Computed values

compound, space group, theory, remark, energy of formation [eV/atom]
Al5PAs2Sb2, "Imm2, no. 44", vdW-DF2, doubtful: it includes the strain energy of another functional's geometry, -0.5
ordered In0.5Al0.5Te, "I4/mcm, no. 140", PBEsol, -, -0.3